the (010) As2Ga2InSb surface (Cm) (slab thickness = 8.4 Å) was studied in optPBE-vdW, where its ionization potential equals 5.0 eV.